According to LAK on r²SCAN geometries, an O atom (bonded to 3 Ga at 1.86 to 1.93 Å) in amorphous In-Ga mixed oxide with a molar In-to-Ga ratio of 1:5 (pristine structure from quench run 6) (remark: such values missed their lab check; a learned potential made the glass) has a C_Q(¹⁷O) of 5.30 MHz.
At the r2SCAN level, an O atom (bonded to 1 In and 3 Zn; 2.51 Å from the defect) at an O vacancy (charge 0; the missing O was bonded to 1 Ga and 2 Zn; nearest metals Ga at 1.4 Å, Zn at 1.5 Å, Zn at 2.1 Å, Zn at 3.1 Å and In at 3.5 Å) in amorphous multicomponent oxide with In, Ga and Zn cations in a mole ratio of 2:1:3 (remark: such values missed their lab check; a learned potential made the glass) shows a C_Q(¹⁷O) of -2.30 MHz and an electric field gradient asymmetry parameter of 0.85.
According to LAK on r²SCAN geometries, an O atom (bonded to 1 In and 3 Zn at 2.02 to 2.17 Å) in amorphous In-Zn oxide (In:Zn = 1:3) (defect-free, quenched sample 6) (remark: such values missed their lab check; a learned potential made the glass) has a C_Q(¹⁷O) of 3.10 MHz.
At the r²SCAN with semicore states level, an O atom (bonded to 2 Ga and 1 Zn at 1.82 to 2.10 Å) in amorphous multicomponent oxide with In, Ga and Zn cations in a mole ratio of 1:3:6 (pristine structure from quench run 5) (remark: such values missed their lab check; a learned potential made the glass) shows a C_Q(¹⁷O) of 6.17 MHz.
According to HSE06 on r²SCAN geometries, an O atom (bonded to 4 In; 3.26 Å from the defect) at an O vacancy holding two H (charge 0; as two H on metals; the missing O was bonded to 4 In; nearest metals In at 2.2 Å, In at 2.2 Å, In at 2.3 Å, In at 2.4 Å and Ga at 3.7 Å) in amorphous In-Ga mixed oxide with a molar In-to-Ga ratio of 2:1 (remark: such values missed their lab check; a learned potential made the glass) has a C_Q(¹⁷O) of 2.29 MHz.
At the LAK on r²SCAN geometries level, an O atom (of a hydroxyl; neighbours In at 2.22 Å (which has 5 O), In at 2.30 Å (5 O), In at 2.44 Å (6 O); H at 0.975 Å; 0.98 Å from the defect) at two interstitial H from a split H2 (charge 0; as one H on metal and a hydroxyl; the metals nearest to either H are Zn at 1.7 Å, In at 2.1 Å, In at 2.6 Å, In at 2.8 Å and In at 2.9 Å) in amorphous In-Zn oxide (In:Zn = 2:1) (remark: such values missed their lab check; a learned potential made the glass) shows a C_Q(¹⁷O) of -5.48 MHz and an electric field gradient asymmetry parameter of 0.35.
According to HSE06 on r²SCAN geometries, an O atom (bonded to 2 In and 1 Ga; 3.11 Å from the defect) at interstitial H (charge -1; as H on metal; nearest metals Ga at 1.6 Å, Ga at 1.8 Å, Ga at 2.9 Å, Ga at 3.1 Å and In at 3.2 Å) in amorphous In-Ga mixed oxide with a molar In-to-Ga ratio of 1:2 (remark: such values missed their lab check; a learned potential made the glass; usually not the lowest form at this charge; includes a lasting rearrangement of the glass) has a C_Q(¹⁷O) of 5.20 MHz.
According to LAK on r²SCAN geometries, an O atom (bonded to 4 In; 2.63 Å from the defect) at an O vacancy holding two H (charge 0; as two H on metals; the missing O was bonded to 3 In; nearest metals In at 1.8 Å, In at 2.2 Å, In at 2.3 Å, In at 3.1 Å and In at 3.3 Å) in amorphous In-Zn mixed oxide with a molar In-to-Zn ratio of 5:1 (remark: such values missed their lab check; a learned potential made the glass; includes a lasting rearrangement of the glass) has a C_Q(¹⁷O) of 1.88 MHz.
According to r2SCAN, an O atom (bonded to 1 In and 3 Zn; 3.43 Å from the defect) at an O vacancy with one H 2.4 Å away (charge -1; as H on metal; the missing O was bonded to 2 In and 2 Zn; the metals nearest to the vacant site are In at 1.8 Å, Zn at 2.2 Å, In at 2.4 Å, Zn at 2.4 Å and Zn at 3.5 Å) in amorphous In-Zn mixed oxide with a molar In-to-Zn ratio of 1:2 (remark: such values missed their lab check; a learned potential made the glass; it may ionize in a larger cell; metals trap two of the electrons, and in HSE06 such forms are almost never as stable as charge +1) has a C_Q(¹⁷O) of 1.88 MHz and an electric field gradient asymmetry parameter of 0.75.
At the LAK on r²SCAN geometries level, an O atom (bonded to 3 Ga; 3.42 Å from the defect) at an O vacancy (charge +2; the missing O was bonded to 3 Ga; nearest metals Ga at 1.6 Å, Ga at 2.2 Å, Ga at 2.6 Å, Ga at 3.3 Å and Ga at 3.4 Å) in amorphous Ga-Zn oxide (Ga:Zn = 5:1) (remark: such values missed their lab check; a learned potential made the glass; includes a lasting rearrangement of the glass; the sign means little, as η is near 1) shows a C_Q(¹⁷O) of 4.26 MHz.
According to r2SCAN, an O atom (bonded to 3 In; 3.11 Å from the defect) (the higher in coupling of 2 such) at an O vacancy with one H 2.6 Å away (charge -1; as H on metal; the missing O was bonded to 1 In, 1 Ga and 1 Zn; the metals nearest to the vacant site are In at 1.5 Å, Ga at 1.6 Å, Ga at 2.6 Å, Ga at 3.5 Å and Ga at 3.6 Å) in amorphous InGaZnO4 (remark: such values missed their lab check; a learned potential made the glass; the structure isn't a minimum in HSE06; metals trap two of the electrons, and in HSE06 such forms are almost never as stable as charge +1) has a C_Q(¹⁷O) of 5.12 MHz and an electric field gradient asymmetry parameter of 0.80.
According to r2SCAN, an O atom (bonded to 4 In; 3.79 Å from the defect) at interstitial H (charge -1; as a hydroxyl; nearest metals Ga at 2.7 Å, Zn at 2.7 Å, In at 2.8 Å, In at 3.0 Å and In at 3.2 Å) in amorphous multicomponent oxide with In, Ga and Zn cations in a mole ratio of 10:1:1 (remark: such values missed their lab check; a learned potential made the glass; it may ionize in a larger cell; metals trap two of the electrons, and in HSE06 such forms are almost never as stable as charge +1; includes a lasting rearrangement of the glass) has a C_Q(¹⁷O) of -2.37 MHz and an electric field gradient asymmetry parameter of 0.40.
At the LAK on r²SCAN geometries level, an O atom (bonded to 2 In and 1 Ga; 3.75 Å from the defect) at interstitial H (charge -1; as a hydroxyl; nearest metals In at 2.5 Å, In at 2.6 Å, In at 2.8 Å, In at 3.0 Å and In at 3.3 Å) in amorphous In-Ga mixed oxide with a molar In-to-Ga ratio of 3:1 (remark: such values missed their lab check; a learned potential made the glass; it may ionize in a larger cell; metals trap two of the electrons, and in HSE06 such forms are almost never as stable as charge +1) shows a C_Q(¹⁷O) of 3.59 MHz.
According to LAK on r²SCAN geometries, an O atom (bonded to 1 In, 1 Ga and 1 Zn at 1.78 to 2.10 Å) in amorphous multicomponent oxide with In, Ga and Zn cations in a mole ratio of 3:1:1 (pristine structure from quench run 6) (remark: such values missed their lab check; a learned potential made the glass) has a C_Q(¹⁷O) of 4.51 MHz.
At the r2SCAN level, an O atom (bonded to 3 Ga; 2.69 Å from the defect) at an O vacancy (charge +2; the missing O was bonded to 3 Ga; nearest metals Ga at 2.1 Å, Ga at 2.1 Å, Ga at 2.6 Å, Ga at 2.8 Å and Zn at 2.9 Å) in amorphous Ga-Zn mixed oxide with a molar Ga-to-Zn ratio of 2:1 (remark: such values missed their lab check; a learned potential made the glass) shows a C_Q(¹⁷O) of 6.28 MHz and an electric field gradient asymmetry parameter of 0.44.
At the LAK on r²SCAN geometries level, an O atom (bonded to 2 Ga and 1 Zn; 3.41 Å from the defect) at an O vacancy holding two H (charge 0; as two H on metals; the missing O was bonded to 2 Ga and 1 Zn; nearest metals Ga at 1.8 Å, Zn at 2.0 Å, Zn at 3.0 Å, Zn at 3.1 Å and Ga at 3.2 Å) in amorphous Ga-Zn mixed oxide with a molar Ga-to-Zn ratio of 1:1 (remark: such values missed their lab check; a learned potential made the glass; includes a lasting rearrangement of the glass) shows a C_Q(¹⁷O) of 3.72 MHz.